{"compound": "surface step Si3H8* → SiH3SiHSiH3* + H* on the Ni termination of δ-Ni2Si(100) (cell axes b < a < c) covered beforehand with 2.9 CH2CHCH2 per nm²", "system": "1.05 nm² cell", "method": "rev-vdW-DF2", "remark": "the layer rearranges into a higher form than its reference, and a lower one may exist", "Si-H bond length in the transition state (breaking bond) [angstrom]": 2.14, "abs(ν_imag) at the TS, rigid slab [1/cm]": 261, "q_Bader(ads) at the TS [e]": 0.04, "ZPE correction to the forward barrier [eV]": -0.05}
{"compound": "reaction SiH3Cl* → SiH2Cl* + H* on Si-terminated PtSi(011) (axes b < a < c) precovered with 5.1 F per nm²", "system": "1.58 nm² cell", "method": "rev-vdW-DF2", "Si-H bond length in the transition state (breaking bond) [angstrom]": 1.82, "abs(ν_imag) at the TS, rigid slab [1/cm]": 113, "q_Bader(ads) at the TS [e]": 0.28, "ZPE correction to the forward barrier [eV]": -0.03}